Computed values

Crystal	System	Functional	Remark	Result
pristine TiN (100) facet	surface Ti atom (bonded to 5 N, and to Cl of the adsorbate; 0.1 Å below the adsorbate-free surface's top heavy atom; one of 2 alike) beside reacted SiMe2Cl2 (split into C2H6ClSi (on Ti) and Cl (on Ti)), coverage 0.86 per nm²	r²SCAN ΔSCF on r²SCAN+rVV10 geometries	its lab check passed, but had no case like this; other products may be lower	ΔEB(Ti 2p3/2) relative to the substrate line 0.24 eV; initial-state Ti 2p3/2 chemical shift referenced to the substrate signal 0.35 eV; Ti 2p3/2 final-state shift vs. the substrate line -0.11 eV
clean C54 TiSi₂(001) surface	surface Ti atom (bonded to 8 Si, and to Cl and P of the adsorbate; 0.1 Å above the adsorbate-free surface's top heavy atom) beside reacted PCl3 (split into P (on Si and Ti) and 3 × Cl (on Ti)), coverage 0.64 per nm²	PBEsol ΔSCF on r²SCAN+rVV10 geometries	its lab check passed, but had no case like this; the thin slab distorts; the surface is metastable, as it has a lower form; other products may be lower	ΔEB(Ti 2p3/2) relative to the substrate line 0.90 eV
NiSi(010) (clean surface, Pnma indexing, b = shortest axis)	Ti atom (bonded to 4 O, and to 2 Ni of the surface) of intact adsorbed Ti(OMe)4, coverage 0.89 per nm²	r²SCAN ΔSCF on r²SCAN+rVV10 geometries	not checked against measurements; the thin slab distorts; the surface is metastable, as it has a lower form; partly dissociated, with a bond stretched by over 18%; less sure for a transition metal in a compound	core-level Ti 2p3/2 binding-energy shift (relative to Ti bonded to 4 O in gaseous Ti(OMe)4, after adding the adsorbate-free surface's work function) -2.46 eV; initial-state part of the Ti 2p3/2 shift (relative to Ti bonded to 4 O in gaseous Ti(OMe)4, after adding the adsorbate-free surface's work function) 1.53 eV; final-state (screening) part of the Ti 2p3/2 shift (relative to Ti bonded to 4 O in gaseous Ti(OMe)4, after adding the adsorbate-free surface's work function) -3.99 eV
hydroxylated anatase TiO2(001), with 4.7 terminal OH per nm²	Ti atom (in C8H19O3Ti; bonded to 3 O, and to 2 O of the surface) of the adsorbed product of the step O-Ti(OtBu)3* + H2O → O-Ti(OH)(OtBu)2* + tBuOH (earlier: Ti(OtBu)4 binds at O-H and loses OtBu as tBuOH), coverage 0.78 per nm²	PBEsol ΔSCF on r²SCAN+rVV10 geometries	not checked against measurements; the real surface's full reconstruction is left out; the product may have lower forms; less sure for a transition metal in a compound	core-level Ti 2p3/2 binding-energy shift (relative to Ti bonded to 4 O in gaseous Ti(OtBu)4) 0.69 eV
F-terminated amorphous HfO₂ (6.7 F nm⁻²)	Ti atom (bonded to 4 Cl, and to O and F of the surface) of intact adsorbed TiCl4, coverage 0.84 per nm²	r²SCAN ΔSCF on r²SCAN+rVV10 geometries	not checked against measurements; one small patch, and a learned potential made the glass; the surface is metastable, as it has a lower form; a bond of the surface opens; less sure, as electrons probably drifted into a level that the hole pulls down; less sure for a transition metal in a compound	Ti 2p3/2 chemical shift referenced to the titanium atom bonded to 4 Cl in the free TiCl₄ molecule -1.35 eV; final-state component ΔE_final of the Ti 2p3/2 shift from Ti bonded to 4 Cl in TiCl₄ gas -1.51 eV
hydroxylated m-ZrO₂(1̄11) slab with 4.5 bridge-bonded OH per nm² of surface	Ti atom (in Cl3Ti; bonded to 3 Cl, and to 2 O of the surface) of the adsorbed product of the step O-H* + TiCl4 → O-TiCl3* + HCl, coverage 0.75 per nm²	PBEsol ΔSCF on r²SCAN+rVV10 geometries	not checked against measurements; the product may have lower forms; less sure, as electrons probably drifted into a level that the hole pulls down; less sure for a transition metal in a compound	Ti 2p3/2 chemical shift referenced to the titanium atom bonded to 4 Cl in the free TiCl₄ molecule -2.81 eV
hexagonal La₂O₃(0001) hydroxylated to 10.0 OH groups/nm²	Ti atom (in C4H12N2Ti; bonded to 2 N, and to 2 O of the surface) of the adsorbed product of the step O-H* + O-Ti(NMe2)3* → (O)2Ti(NMe2)2* + HNMe2 (earlier: Ti(NMe2)4 binds at O-H and loses NMe2 as HNMe2), coverage 0.83 per nm²	PBEsol ΔSCF on r²SCAN+rVV10 geometries	not checked against measurements; one of several forms of this termination; the surface is metastable, as it has a lower form; the product may have lower forms; a little less sure, as it converged slowly; less sure for a transition metal in a compound	core-level Ti 2p3/2 binding-energy shift (relative to Ti bonded to 4 N in gaseous Ti(NMe2)4) -1.00 eV
hydroxylated wurtzite ZnO(0001), with 5.6 bridging OH per nm²	Ti atom (in C9H21O3Ti; bonded to 3 O, and to 2 O of the surface) of the adsorbed product of the step O-H* + Ti(OiPr)4 → O-Ti(OiPr)3* + iPrOH, coverage 0.92 per nm²	HSE06 ΔSCF on r²SCAN+rVV10 geometries	not checked against measurements; the slab has an unscreened polarization field; the product may have lower forms; less sure for a transition metal in a compound	core-level Ti 2p3/2 binding-energy shift (relative to Ti bonded to 4 O in gaseous Ti(OiPr)4) -2.77 eV